According to HSE06+BSE, corundum-type Mg4Ta2O9 (P-3c1) (at 6 GPa) has a lowest direct exciton binding energy of 1.017 eV, a lowest bright exciton energy of 5.165 eV and a RI at 589 nm (incl. excitons) of 2.000. According to HSE06+BSE, COTe (R3m) (-1% uniaxial strain along [11-20]) has a lowest direct exciton binding energy of 2.777 eV and a lowest bright exciton energy of 3.306 eV. Measurements on unstrained BN (hBN, P63/mmc) find an exciton binding energy of 149 meV, or 0.149 eV (single crystal, optical absorption and cathodoluminescence). Measurements on unstrained BN (phase not stated) find a refractive index of 2.0727 (at 1.22364e+06 nm, at 245 GHz). At the HSE06+BSE level, r-BN ([1-100]–[11-20] shear strain: +3%) shows a lowest direct exciton binding energy of 0.854 eV, a lowest bright exciton energy of 5.158 eV and a RI at 589 nm (incl. excitons) of 2.201. At the HSE06+BSE level, C3H12AlN (R3m, no. 160) (at 2 gigapascals) shows a lowest direct exciton binding energy of 1.728 eV, a lowest bright exciton energy of 5.112 eV and a RI at 589 nm (incl. excitons) of 1.736. According to HSE06+BSE, SrSnF6 (R-3, no. 148) has a lowest direct exciton binding energy of 3.336 eV, a lowest bright exciton energy of 5.360 eV and a RI at 589 nm (incl. excitons) of 1.430. At the G0W0+BSE level, Sc2H2FBr3 (P3m1, no. 156) shows a lowest direct exciton binding energy of 0.582 eV, a lowest bright exciton energy of 4.424 eV and a RI at 589 nm (incl. excitons) of 2.293. At the G0W0+BSE level, C10H6B2F4N4 (C2/m, no. 12) (at 6 gigapascals) shows a lowest direct exciton binding energy of 0.993 eV, a lowest bright exciton energy of 5.136 eV and a RI at 589 nm (incl. excitons) of 1.826. At the HSE06+BSE level, Sc2NbVO8 (I-4m2, no. 119) shows a lowest direct exciton binding energy of 0.945 eV, a lowest bright exciton energy of 4.087 eV and a RI at 589 nm (incl. excitons) of 2.258. At the HSE06+BSE level, CI3F3Si (C2/m, no. 12) (at 3 gigapascals) shows a lowest direct exciton binding energy of 0.974 eV and a RI at 589 nm (incl. excitons) of 2.037. At the HSE06+BSE level, CIF3 (Cmc21, no. 36) ((010)-plane biaxial strain: +1.5%, cell clamped out of plane) shows a lowest direct exciton binding energy of 2.563 eV and a lowest bright exciton energy of 3.783 eV. At the HSE06+BSE level, C2H6Zn (P21/c, no. 14) shows a lowest direct exciton binding energy of 1.457 eV, a lowest bright exciton energy of 4.649 eV and a RI at 589 nm (incl. excitons) of 1.859. At the HSE06+BSE level, CF4 (Cmc21, no. 36) shows a lowest direct exciton binding energy of 3.594 eV, a lowest bright exciton energy of 9.165 eV and a RI at 589 nm (incl. excitons) of 1.331. At the HSE06+BSE level, O2BrF (Cc, no. 9) shows a lowest direct exciton binding energy of 3.103 eV. At the HSE06+BSE level, BeK2F4 (I-42m) shows a lowest direct exciton binding energy of 2.137 eV, a lowest bright exciton energy of 6.641 eV, an absorption edge at α = 10 μm⁻¹ of 6.718 eV, a reflectance at 589 nm of 2.352 % and an index of refraction n for 589 nm light of 1.362. According to HSE06+BSE, TiP2O6F2 (P-3, no. 147) has a lowest direct exciton binding energy of 1.595 eV, a lowest bright exciton energy of 3.610 eV and a RI at 589 nm (incl. excitons) of 1.884. According to HSE06+BSE, KNa2PO4 (I-42m) has a lowest direct exciton binding energy of 1.382 eV and a RI at 589 nm (incl. excitons) of 1.579.